When SbBrF₂ [C2, no. 5] is calculated with r²SCAN+D4, the V/N is 22.1 A^3/atom.